Calculated properties

CdS(000-1) contacted by Tl | r2SCAN with HSE06 band edges (remark: this method failed a lab check: a barrier's change between two contacts on one III–V crystal; this method failed a lab check: a barrier's change between two nitrides or other such compounds on Si or Ge) | n-type Schottky barrier: 0.74 eV | p-type Schottky barrier: 1.42 eV